DFT results

InGaZnO₄ (amorphous, low density, 4.75 g/cm³), H atom (no metal; nearest O at 2.91 and 3.33 Å; H at 0.747 Å) at an O vacancy holding two H (charge +1; as H2; the missing O was bonded to 1 Ga and 2 Zn; nearest metals Ga at 1.8 Å, Zn at 2.6 Å, Zn at 2.8 Å, In at 3.1 Å and Ga at 3.7 Å) | LAK on r²SCAN geometries (remark: not checked against measurements; a learned potential made the glass; the structure isn't a minimum in HSE06; this form is never the stable one in HSE06) | isotropic ¹H HFCC 4.1 MHz | principal ¹H hyperfine coupling constant of least magnitude 2.4 MHz | ¹H A-tensor principal value (middle by absolute value) 3.2 MHz | principal ¹H hyperfine coupling constant of greatest magnitude 6.5 MHz
amorphous Ga-Zn oxide (Ga:Zn = 5:1), H atom (neighbours Ga at 1.71 Å (which has 3 O), Ga at 1.78 Å (4 O); nearest O at 2.44 and 2.48 Å) at an O vacancy holding one H (charge 0; as H on metal; the missing O was bonded to 3 Ga; nearest metals Ga at 1.6 Å, Ga at 1.8 Å, Ga at 2.0 Å, Ga at 3.5 Å and Ga at 3.5 Å) | DFT (r2SCAN) (remark: not checked against measurements; a learned potential made the glass; the structure isn't a minimum in HSE06; this form is never the stable one in HSE06) | isotropic ¹H HFCC 273 MHz | principal ¹H hyperfine coupling constant of least magnitude 267 MHz | ¹H A-tensor principal value (middle by absolute value) 271 MHz | principal ¹H hyperfine coupling constant of greatest magnitude 282 MHz
amorphous In-Ga-Zn-O (In:Ga:Zn = 2:1:1), H atom (neighbours Ga at 1.90 Å (which has 5 O); nearest O at 2.36 and 2.55 Å) with the most spin in its sphere at interstitial H (charge 0; as H on metal; nearest metals Ga at 1.9 Å, Zn at 2.6 Å, Ga at 2.7 Å, Ga at 2.8 Å and In at 2.9 Å) | HSE06 on r²SCAN geometries (remark: a learned potential made the glass; this form is never the stable one in HSE06) | isotropic ¹H HFCC 1165 MHz | principal ¹H hyperfine coupling constant of least magnitude 1160 MHz | ¹H A-tensor principal value (middle by absolute value) 1164 MHz | principal ¹H hyperfine coupling constant of greatest magnitude 1172 MHz
amorphous In-Ga-Zn-O (In:Ga:Zn = 1:2:1), H atom (no metal; nearest O at 2.42 and 2.93 Å; H at 0.748 Å) at an O vacancy holding two H (charge +1; as H2; the missing O was bonded to 1 In, 1 Ga and 1 Zn; nearest metals Ga at 2.0 Å, Zn at 2.0 Å, In at 2.9 Å, Ga at 3.1 Å and Ga at 3.2 Å) | HSE06 on r²SCAN geometries (remark: not checked against measurements; a learned potential made the glass; this form is never the stable one in HSE06) | isotropic ¹H HFCC 3.3 MHz | principal ¹H hyperfine coupling constant of least magnitude 0.1 MHz | ¹H A-tensor principal value (middle by absolute value) -2.7 MHz | principal ¹H hyperfine coupling constant of greatest magnitude 12.5 MHz
amorphous In-Ga-Zn-O (In:Ga:Zn = 1:1:4), H atom (neighbours Zn at 1.73 Å (which has 4 O), Zn at 2.02 Å (5 O); nearest O at 2.45 and 2.50 Å) with the most spin in its sphere at interstitial H (charge 0; as H on metal; nearest metals Zn at 1.7 Å, Zn at 2.0 Å, Zn at 3.0 Å, Zn at 3.2 Å and In at 3.3 Å) | LAK on r²SCAN geometries (remark: a learned potential made the glass; the structure isn't a minimum in HSE06; this form is never the stable one in HSE06) | isotropic ¹H HFCC 832 MHz | principal ¹H hyperfine coupling constant of least magnitude 830 MHz | ¹H A-tensor principal value (middle by absolute value) 832 MHz | principal ¹H hyperfine coupling constant of greatest magnitude 833 MHz
Ga₂O₃ (amorphous), H atom (no metal; nearest O at 2.23 and 2.35 Å) with the most spin in its sphere at interstitial H (charge 0; as unbonded H; nearest metals Ga at 2.4 Å, Ga at 2.7 Å, Ga at 2.8 Å, Ga at 2.9 Å and Ga at 3.0 Å) | DFT (r2SCAN) (remark: a learned potential made the glass; this form is never the stable one in HSE06) | isotropic ¹H HFCC 1339 MHz | principal ¹H hyperfine coupling constant of least magnitude 1333 MHz | ¹H A-tensor principal value (middle by absolute value) 1338 MHz | principal ¹H hyperfine coupling constant of greatest magnitude 1345 MHz
amorphous Ga-Zn oxide (Ga:Zn = 1:5), H atom (neighbours Zn at 1.69 Å (which has 3 O), Zn at 1.70 Å (4 O); nearest O at 2.44 and 2.62 Å) at interstitial H (charge 0; as H on metal; nearest metals Zn at 1.7 Å, Zn at 1.7 Å, Ga at 2.9 Å, Zn at 3.0 Å and Zn at 3.1 Å) | HSE06 on r²SCAN geometries (remark: a learned potential made the glass; the structure isn't a minimum in HSE06; this form is never the stable one in HSE06) | isotropic ¹H HFCC 514 MHz | principal ¹H hyperfine coupling constant of least magnitude 513 MHz | ¹H A-tensor principal value (middle by absolute value) 513 MHz | principal ¹H hyperfine coupling constant of greatest magnitude 517 MHz
amorphous In-Ga-O with In:Ga = 1:2, H atom (neighbours Ga at 1.63 Å (which has 3 O), In at 2.06 Å (5 O); nearest O at 2.64 and 2.65 Å) at an O vacancy holding one H (charge 0; as H on metal; the missing O was bonded to 2 In and 1 Ga; nearest metals Ga at 1.8 Å, In at 2.2 Å, In at 2.3 Å, Ga at 3.0 Å and Ga at 3.4 Å) | DFT (r2SCAN) (remark: not checked against measurements; a learned potential made the glass; this form is never the stable one in HSE06) | isotropic ¹H HFCC 59.9 MHz | principal ¹H hyperfine coupling constant of least magnitude 55.6 MHz | ¹H A-tensor principal value (middle by absolute value) 57.0 MHz | principal ¹H hyperfine coupling constant of greatest magnitude 67.0 MHz
amorphous In-Zn-O with In:Zn = 1:2, H atom (neighbours Zn at 1.74 Å (which has 4 O), Zn at 1.79 Å (4 O), In at 2.30 Å (6 O); nearest O at 2.24 and 2.36 Å) with the most spin in its sphere at interstitial H (charge 0; as H on metal; nearest metals Zn at 1.7 Å, Zn at 1.8 Å, In at 2.3 Å, In at 2.7 Å and Zn at 3.5 Å) | DFT (r2SCAN) (remark: a learned potential made the glass; this form is never the stable one in HSE06) | isotropic ¹H HFCC 767 MHz | principal ¹H hyperfine coupling constant of least magnitude 765 MHz | ¹H A-tensor principal value (middle by absolute value) 768 MHz | principal ¹H hyperfine coupling constant of greatest magnitude 769 MHz
amorphous In-Ga oxide (In:Ga = 1:5), H atom (neighbours Ga at 2.18 Å (which has 4 O); nearest O at 2.46 and 2.51 Å) with the most spin in its sphere at interstitial H (charge 0; as H on metal; nearest metals Ga at 2.2 Å, Ga at 2.9 Å, In at 3.1 Å, Ga at 3.3 Å and Ga at 3.3 Å) | HSE06 on r²SCAN geometries (remark: a learned potential made the glass; the structure isn't a minimum in HSE06; this form is never the stable one in HSE06) | isotropic ¹H HFCC 1347 MHz | principal ¹H hyperfine coupling constant of least magnitude 1343 MHz | ¹H A-tensor principal value (middle by absolute value) 1346 MHz | principal ¹H hyperfine coupling constant of greatest magnitude 1353 MHz
amorphous In-Ga-Zn oxide (In:Ga:Zn = 3:1:2), H atom (neighbours Zn at 1.92 Å (which has 5 O), In at 1.97 Å (4 O); nearest O at 2.37 and 2.57 Å) with the most spin in its sphere at interstitial H (charge 0; as H on metal; nearest metals Zn at 1.9 Å, In at 2.0 Å, Ga at 2.6 Å, In at 2.9 Å and Zn at 3.0 Å) | LAK on r²SCAN geometries (remark: a learned potential made the glass; the structure isn't a minimum in HSE06; this form is never the stable one in HSE06) | isotropic ¹H HFCC 627 MHz | principal ¹H hyperfine coupling constant of least magnitude 625 MHz | ¹H A-tensor principal value (middle by absolute value) 626 MHz | principal ¹H hyperfine coupling constant of greatest magnitude 631 MHz
amorphous In-Ga-Zn oxide (In:Ga:Zn = 1:1:2), H atom (neighbours Zn at 1.68 Å (which has 3 O), In at 1.88 Å (5 O); nearest O at 2.73 and 2.77 Å) at an O vacancy holding one H (charge 0; as H on metal; the missing O was bonded to 3 In and 1 Zn; nearest metals Zn at 1.9 Å, In at 2.2 Å, In at 2.8 Å, In at 3.4 Å and Zn at 3.8 Å) | DFT (r2SCAN) (remark: not checked against measurements; a learned potential made the glass; this form is never the stable one in HSE06) | isotropic ¹H HFCC 12.3 MHz | principal ¹H hyperfine coupling constant of least magnitude 10.5 MHz | ¹H A-tensor principal value (middle by absolute value) 10.8 MHz | principal ¹H hyperfine coupling constant of greatest magnitude 15.5 MHz
amorphous Ga-Zn-O with Ga:Zn = 1:1, H atom (neighbours Ga at 1.63 Å (which has 4 O), Zn at 1.86 Å (4 O); nearest O at 2.52 and 2.54 Å) at an O vacancy holding one H (charge 0; as H on metal; the missing O was bonded to 2 Ga and 1 Zn; nearest metals Zn at 1.8 Å, Ga at 1.9 Å, Zn at 2.5 Å, Ga at 2.8 Å and Ga at 3.3 Å) | HSE06 on r²SCAN geometries (remark: not checked against measurements; a learned potential made the glass; this form is never the stable one in HSE06) | isotropic ¹H HFCC 5 MHz | principal ¹H hyperfine coupling constant of least magnitude 3.9 MHz | ¹H A-tensor principal value (middle by absolute value) 4.0 MHz | principal ¹H hyperfine coupling constant of greatest magnitude 7.2 MHz
amorphous In-Ga-Zn-O (In:Ga:Zn = 5:1:6), H atom (neighbours Zn at 1.65 Å (which has 3 O), In at 1.88 Å (5 O); nearest O at 2.44 and 2.66 Å) at an O vacancy holding one H (charge 0; as H on metal; the missing O was bonded to 1 In and 3 Zn; nearest metals Zn at 1.9 Å, Zn at 2.0 Å, In at 2.2 Å, Zn at 2.2 Å and Zn at 3.1 Å) | LAK on r²SCAN geometries (remark: not checked against measurements; a learned potential made the glass; it may ionize in a larger cell; this form is never the stable one in HSE06) | isotropic ¹H HFCC 24.5 MHz | principal ¹H hyperfine coupling constant of least magnitude 22.5 MHz | ¹H A-tensor principal value (middle by absolute value) 23.1 MHz | principal ¹H hyperfine coupling constant of greatest magnitude 27.9 MHz
amorphous In-Ga-Zn-O (In:Ga:Zn = 1:3:6), H that isn't a hydroxyl's at an O vacancy holding one H (charge 0; with one electron trapped on metals) | DFT (r2SCAN) (remark: not checked against measurements; a learned potential made the glass; such forms are almost never the stable ones; some sites may ionize in a larger cell) | isotropic ¹H hyperfine coupling (mean over the 3 sites where it's bonded to 1 In and 1 Zn) 86 MHz
amorphous In-Zn-O with In:Zn = 1:3, H atom (neighbours Zn at 1.74 Å (which has 5 O), Zn at 1.84 Å (4 O); nearest O at 2.30 and 2.35 Å) with the most spin in its sphere at interstitial H (charge 0; as H on metal; nearest metals Zn at 1.7 Å, Zn at 1.8 Å, Zn at 2.8 Å, Zn at 2.9 Å and In at 2.9 Å) | HSE06 on r²SCAN geometries (remark: a learned potential made the glass; the structure isn't a minimum in HSE06; this form is never the stable one in HSE06) | isotropic ¹H HFCC 873 MHz | principal ¹H hyperfine coupling constant of least magnitude 869 MHz | ¹H A-tensor principal value (middle by absolute value) 873 MHz | principal ¹H hyperfine coupling constant of greatest magnitude 876 MHz
amorphous In-Ga-Zn-O (In:Ga:Zn = 3:2:1), H atom (neighbours In at 2.45 Å (which has 4 O); nearest O at 2.40 and 2.61 Å; H at 0.766 Å) at an O vacancy holding two H (charge +1; as H2; the missing O was bonded to 2 In, 1 Ga and 1 Zn; nearest metals Ga at 2.0 Å, Zn at 2.6 Å, In at 2.8 Å, In at 3.1 Å and In at 3.6 Å) | DFT (r2SCAN) (remark: not checked against measurements; a learned potential made the glass; it may ionize in a larger cell; this form is never the stable one in HSE06) | isotropic ¹H HFCC 134 MHz | principal ¹H hyperfine coupling constant of least magnitude 132 MHz | ¹H A-tensor principal value (middle by absolute value) 133 MHz | principal ¹H hyperfine coupling constant of greatest magnitude 137 MHz